compound, case, functional, remark, result
single Mo_Si defect in the first atomic layer of Co/Si-terminated CoSi(100), -, rev-vdW-DF2, this method missed its lab check on pure metals; the clean slab may be magnetic, "substitution energy (Mo taken from solid Mo, Si returned to solid Si) 1.95 eV"
gaseous RhBr2, name: rhodium dibromide, B2GP-PLYP-D3(BJ)//ωB97X-D3(BJ), not checked against measurements, vertical ionization energy 9.64 eV; vertical electron affinity 3.49 eV; adiabatic electron affinity 3.59 eV; anion vertical detachment energy 3.69 eV
gas-phase dissociative electron attachment e⁻ + SiPh(OMe)3 → SiPh(OMe)2⁻ + OCH3, -, ωB97M-V//ωB97X-D3(BJ), not checked against measurements, thermochemical threshold energy at 0 K 3.72 eV
"aqueous cleavage of the Si-O bond of Si(OH)-O at a corner of the cube Si8O12, whose other corners bear H (a cluster model of SiO2) by HF with H3O⁺", "3 further explicit waters, etchant at 1 mol/L, its parts already together, associative path", LC-ωPBE-D3(BJ)/SMD//B3LYP-D4, this method missed its lab check, "Gibbs energy of the reactant complex relative to the separated reactants (25 °C) 25.7 kJ/mol; Gibbs energy of the first transition state relative to the separated reactants (Si-F forms and H transfer, 25 °C) 86.5 kJ/mol; Gibbs energy of the first intermediate relative to the separated reactants (adduct, 25 °C) 27.8 kJ/mol; Gibbs energy of the second intermediate relative to the separated reactants (adduct, 25 °C) 48.7 kJ/mol; Gibbs energy of the third transition state relative to the separated reactants (Si-O breaks and H transfer, 25 °C) 64.5 kJ/mol; Gibbs energy of the product complex relative to the separated reactants (25 °C) 15.8 kJ/mol"
the reaction C2H6* → C2H5* + H* on Al/Sc-terminated Al3Sc(111), -, harmonic transition-state theory on RPBE//rev-vdW-DF2, -, "log10 of the backward rate constant in s⁻¹ (300 °C, per site at unit coverages) 4.0; log10 of the reaction probability per collision from the gas (300 °C) -16.2"
SiF3CH3_ads → SiF2CH3_ads + F_ads on silicon-terminated TiSi2(111) with the C54 structure, -, RPBE//rev-vdW-DF2, not checked against measurements, reaction energy (each species adsorbed separately) 0.42 eV
AcBbA BcCaB-stacked α-In2Se3 bilayer with the fourfold-coordinated sides facing inward, "at +4% biaxial strain, sites lettered from the bottom, anions in capitals", HSE06-D3(BJ) on r2SCAN+rVV10 geometries, not checked against measurements, electrostatic potential step (vacuum above minus below) 32.9 mV
"Pca2₁ HfO2 with 3.12% Ni on cation sites, compensated by vacancies on 1.56% of O sites", "stress-free, one quasi-random Hf31NiO63 cell", DFT-HSE06, not checked against measurements, lattice constant a 5.243 Å; lattice constant b 5.032 Å; lattice constant c 5.073 Å
baddeleyite-type HfO2, "W_Hf–V_O complex, in its lowest form at each charge", DFT-HSE06, the supercell may bias an open shell's anisotropy; not checked against measurements, "change in formation energy at a hydrostatic volume change of -1.5% (charge -1, Fermi level at the valence band top) 5 meV; change in formation energy at a hydrostatic volume change of +1.5% (charge -1, Fermi level at the valence band top) 12 meV; change in formation energy at -2% biaxial strain in the (001) plane (charge -1, Fermi level at the valence band top) -16 meV; change in formation energy at +2% biaxial strain in the (001) plane (charge -1, Fermi level at the valence band top) -13 meV; change in formation energy at -1% strain under uniaxial stress along [100] (charge -1, Fermi level at the valence band top) 55 meV; change in formation energy at +1% strain under uniaxial stress along [100] (charge -1, Fermi level at the valence band top) -54 meV"
uncovered (111) face of iridium, "surface Ir atom (bonded to H and 9 Ir, and to Si of the adsorbate; 0.2 Å above the adsorbate-free surface's top heavy atom; one of 3 alike) beside reacted SiH4 (split into SiH (on Ir) and 3 × H (on Ir)), coverage 0.98 per nm²", RPBE ΔSCF on r2SCAN+rVV10 geometries, "its lab check passed, but had no case like this; other products may be lower", "core-level Ir 4f7/2 binding energy (from the Fermi level, calibrated to one measured line) 60.77 eV; core-level Ir 4f7/2 binding-energy shift (relative to the substrate's own line) -0.04 eV"
clean wz-ZnO(10-10) surface, surface Zn atom (bonded to 3 O; 0.3 Å below the surface's top heavy atom; one of 8 alike), PBEsol ΔSCF on r2SCAN+rVV10 geometries, "its calibration, in a metal, may not carry over", "core-level Zn 2p3/2 binding energy (from the vacuum level, calibrated to one measured line) 1026.81 eV"
wurtzite Al0.83Sc0.17N with Ga on 8.33% of the cation sites, "stress-free, one quasi-random Al36Sc8Ga4N48 cell, single domain", DFT-PBEsol, not checked against measurements, elastic constant C11 326 GPa; elastic constant C12 142 GPa; elastic constant C13 122 GPa; elastic constant C33 268 GPa; elastic constant C44 98 GPa